According to PBEsol, Mg4Pd5Cu (space group P4/mmm) has a formation enthalpy of -0.59 eV/atom.
According to HSE06, GaPt<sub>12</sub>Mn<sub>3</sub> (space group P4/mmm) (remark: doubtful) has a formation enthalpy of -0.60 eV/atom.
At the PBEsol+D3(BJ) level, LaSO (space group Cmce) (remark: doubtful: it includes the strain energy of another functional's geometry) shows a formation enthalpy of -2.85 eV/atom.
Measurements on V2O4 (P21/c) find a formation enthalpy of -342 kcal/mol (298 K). At the r2SCAN level, VO<sub>2</sub> (space group Cmcm) shows a formation enthalpy of -2.62 eV/atom.
According to MACE-MPA-0 (machine-learned potential), Ni<sub>2</sub>CuFe<sub>3</sub>Pd (space group P1) has a formation enthalpy of 0.01 eV/atom.
At the PBEsol level, Ba8N4BrClI2 (space group P2/m) (remark: doubtful: it relaxed to a cell whose proportions differ from the given one's by over 8%) shows a formation enthalpy of -1.31 eV/atom.
According to HSE06, MnLi<sub>2</sub>TeO<sub>6</sub> (space group C2) has a formation enthalpy of -1.58 eV/atom.
At the LDA level, AuRbO (space group I4/mmm) (remark: doubtful: it includes the strain energy of another functional's geometry) shows a formation enthalpy of -0.94 eV/atom.
At the HSE06 level, AlGa<sub>2</sub>CuSr (space group I-4m2) (remark: doubtful: it includes the strain energy of another functional's geometry) shows a formation enthalpy of -0.37 eV/atom.
According to r2SCAN+SOC, Ga<sub>2</sub>Mg<sub>3</sub>Ba (space group C2/m) (remark: doubtful: it includes the strain energy of another functional's geometry) has a formation enthalpy of -0.32 eV/atom.
At the optB86b-vdW level, Ni<sub>3</sub>MnTeSe<sub>3</sub> (space group R3m) (remark: doubtful: it includes the strain energy of another functional's geometry) shows a formation enthalpy of -0.28 eV/atom.
According to PET-OMat-S (machine-learned potential), Sn<sub>2</sub>NiPd<sub>9</sub> (space group P4/mmm) (remark: not the ground state) has a formation enthalpy of -0.32 eV/atom.
At the optB88-vdW level, Sr2InAs2 (space group Cmc21) (remark: doubtful: it includes the strain energy of another functional's geometry) shows a formation enthalpy of -0.97 eV/atom.
According to PET-OMAD-S+D3(BJ) (machine-learned potential), orthorhombic AgAs$_{2}$CuGa$_{4}$Te$_{4}$ (space group C222) has a formation enthalpy of -0.15 eV/atom.
At the r2SCAN level, Cd<sub>2</sub>ZnLi<sub>3</sub>Rb<sub>3</sub>S<sub>6</sub> (space group F222) shows a formation enthalpy of -1.28 eV/atom.
At the SevenNet-l3i5+D3(BJ) (machine-learned potential) level, Ta<sub>3</sub>O<sub>7</sub>F (space group Cmmm) shows a formation enthalpy of -2.90 eV/atom.